Calculated properties

PBEsol + defect scattering theory predicts that the Al_i defect in LuAl2 (space group Fd-3m, No. 227) (remark: not checked against measurements; a host atom left its site as it relaxed) has a residual resistivity increase per at.% of defects, dilute limit of 27.9 μΩ cm per at.%.
r2SCAN + defect scattering theory predicts that the C_i defect in cobalt monosilicide (space group P213, No. 198) (remark: not checked against measurements; only the initial slope, as a whole at.% may add far less; may not be converged with the cell's size) has a residual resistivity increase per at.% of defects, dilute limit of 384 μΩ cm per at.%.
r2SCAN + defect scattering theory gives the Rh_Si defect in rhodium silicide (space group Pnma, No. 62) (remark: not checked against measurements; only the initial slope, as a whole at.% may add far less) a direction-averaged residual resistivity per atomic percent in the dilute limit of 261 μΩ cm per at.%, an a-axis residual resistivity per atomic percent in the dilute limit of 584 μΩ cm per at.%, a Δρ0,b/c in the dilute limit of 39.6 μΩ cm per at.% and a dilute-limit defect resistivity per at.% for current along c of 158 μΩ cm per at.%.
r2SCAN + defect scattering theory gives the Mn_Rh defect in rhodium (space group Fm-3m, No. 225) (remark: the functionals differ widely) a residual resistivity increase per at.% of defects, dilute limit of 2.20 μΩ cm per at.%.